Simulation summary

With HSE06, we obtain for Ga5Sb3N7As (space group No. 156) (on the lattice of Ga5Al3N7As) a calculated band gap of 0.00 eV.
Calculations on LaScPtCoZn4 (space group Amm2) with r2SCAN yield a calculated band gap of 0.00 eV.
Calculations on HT-TiPtGe (space group Pnma) (-2.25% biaxial strain in the (001) plane, other dimensions held) with mTASK yield a calculated band gap of 0.00 eV.
Calculations on Pt3Ag5 (space group P4/mmm) with HSE06 yield a calculated band gap of 0.00 eV.